HSE06 hybrid DFT run on V2CoIrGe2 [Pm] finished: calculated VBM–CBM gap = 1.36 eV
r2SCAN meta-GGA run on monoclinic Sr2UO5 [P21/c, no. 14] finished: effective mass of electrons = 35.00 mₑ
r2SCAN meta-GGA run on orthorhombic Hf2Ni2Ga [Cmmm, no. 65] finished: wavelength of the dip in reflectivity = 460 nm, reflectance at the dip = 45 %
r2SCAN+U run on 1212-type TlSr2YCu2O7 finished: largest sphere-integrated spin magnetic moment = 0.59 Bohr magnetons
r2SCAN meta-GGA run on tetragonal NbCoPt2 [P4/mmm, no. 123] finished: Nb–Co nearest-neighbor distance = 2.73 Å, NN Pt–Pt separation = 2.73 Å
r2SCAN+rVV10 run on AgCuCl6 [P-1] finished: volume per atom = 25.8 Å³ per atom
r2SCAN meta-GGA run on Na2MgScF7 [Imma] finished: energy offset between the first and second valence bands = 0.00 eV
r2SCAN+rVV10 run on triclinic C11H8Cl2N2OS [P-1, no. 2] finished: n(N 2p) per atom summed over filled states = 3.6, occupied N 2p band center relative to the valence band maximum = -5.01 eV, n(S 3p) per atom summed over filled states = 3.7, occupied S 3p band center relative to the valence band maximum = -3.44 eV, n(Cl 3p) per atom summed over filled states = 5.1, occupied Cl 3p band center relative to the valence band maximum = -3.31 eV